DFT results

crystal	space group	case	functional	remark	result
Si₂H₆(ad) → 2 SiH₃(ad) on Mo(110) ((CH₃)₃CN precoverage: 1.7 nm⁻²)	-	in-plane cell area 1.75 nm²	rev-vdW-DF2	this method missed its lab check on clean surfaces' barriers; an adsorbed state may be short-lived; the path may rise further; only an estimate, as no saddle converged; further bonds break past the saddle	reverse Ea relative to isolated adsorbed products 4.64 eV
wurtzite aluminum nitride	P6₃mc	Li_Al-Ti_Al complex, charge 0, spin 1/2, about Cs symmetry, nucleus: Ti with 4 N at 1.84 to 1.93 Å, part of the defect, 4.97 Å from the atom with the most spin	HSE	not checked against measurements	nuclear quadrupole coupling constant CQ of ⁴⁷Ti -12.8 MHz; EFG asymmetry (Vxx − Vyy)/Vzz 0.11